Hartree-Fock run on alpha-Mg₂C₃ finished: Hill shear modulus = 59.18 GPa, Young's modulus (Voigt–Reuss–Hill average) = 146.8 GPa, Hill-averaged Poisson ratio = 0.240, longitudinal wave velocity of the polycrystalline aggregate = 8.935 km/s, aggregate shear-wave velocity V_S = 5.225 km/s, Debye temperature Θ_D from the average sound velocity = 734.2 K
vdW-DF-cx run on cadmium zinc sulfide (CdZnS₂) [I4̄2d] finished: Hill shear modulus = 22.67 GPa, Young's modulus (Voigt–Reuss–Hill average) = 61.02 GPa, elastic modulus C11 = 84.60 GPa, elastic modulus C12 = 54.62 GPa, elastic modulus C13 = 57.62 GPa, elastic modulus C33 = 83.84 GPa